DFT results

formula & symmetry & system & functional & result \\
\hline
C$_{6}$H$_{16}$ClN & P31c & pressure: 2 GPa & HSE06+D3(BJ) & calculated E$_{g}$ (direct) 7.890 eV \\
Fe$_{6}$PtPdNi$_{2}$ & P4mm & under biaxial strain of -4.5% in the (001) plane, other dimensions fixed & DFT (r2SCAN) & magnetic moment per atom 1.9 Bohr magnetons per atom \\